Calculated properties

Within r²SCAN, MnRh5In4 (P4/mmm) is found to have a real permittivity ε′ at 633 nm of -1.7 and an imaginary dielectric function ε_2(633 nm) of 20.

Within r²SCAN, Sc2IrAl (P4/mmm, tetragonal) is found to have a real permittivity ε′ at 633 nm of 1.9 and an imaginary dielectric function ε_2(633 nm) of 25.

Within r²SCAN, Ca2AuAl (Amm2, orthorhombic) is found to have a real permittivity ε′ at 633 nm of -7.6 and an imaginary dielectric function ε_2(633 nm) of 9.6.

Zr3Ni2PtAl3 (P-62m, hexagonal) was studied in r²SCAN, where its real permittivity ε′ at 633 nm equals 1.2 and its imaginary dielectric function ε_2(633 nm) equals 22.

BaCu2InSe4 (I-42m, tetragonal) was studied in r2SCAN+rVV10, where its real permittivity ε′ at 633 nm equals 8.2 and its imaginary dielectric function ε_2(633 nm) equals 4.5.

Mo2RhB2 (Immm) was studied in r²SCAN, where its real permittivity ε′ at 633 nm equals 1.4 and its imaginary dielectric function ε_2(633 nm) equals 29.

BaCuAlGe2 (I-4m2) was studied in r²SCAN, where its real permittivity ε′ at 633 nm equals 1.4 and its imaginary dielectric function ε_2(633 nm) equals 21.

Sr2Mg (P4/mmm, tetragonal) was studied in r²SCAN, where its real permittivity ε′ at 633 nm equals -5.8 and its imaginary dielectric function ε_2(633 nm) equals 4.3.

LaNi5Zn7 (Imm2, orthorhombic) was studied in r²SCAN, where its real permittivity ε′ at 633 nm equals -6.2 and its imaginary dielectric function ε_2(633 nm) equals 20.

Within r²SCAN, Heusler DyAg2In is found to have a real permittivity ε′ at 633 nm of 0.90 and an imaginary dielectric function ε_2(633 nm) of 22.

V4Ru5Ga (P4/mmm) was studied in r²SCAN, where its real permittivity ε′ at 633 nm equals 15 and its imaginary dielectric function ε_2(633 nm) equals 37.

Within r²SCAN, TiGeSi (C2/c) is found to have a real permittivity ε′ at 633 nm of 7.0 and an imaginary dielectric function ε_2(633 nm) of 22.

Within r²SCAN, RuIrZnSn (F-43m, cubic) is found to have a real permittivity ε′ at 633 nm of 6.2 and an imaginary dielectric function ε_2(633 nm) of 15.

Within r²SCAN, YTaCo2 (P4/mmm, tetragonal) is found to have a real permittivity ε′ at 633 nm of 9.7 and an imaginary dielectric function ε_2(633 nm) of 23.

CaLa2Ag (Immm, orthorhombic) was studied in r²SCAN, where its real permittivity ε′ at 633 nm equals -10 and its imaginary dielectric function ε_2(633 nm) equals 18.

Within r²SCAN, Fe2Pt3Cu (P4/mmm, tetragonal) is found to have a real permittivity ε′ at 633 nm of -4.1 and an imaginary dielectric function ε_2(633 nm) of 28.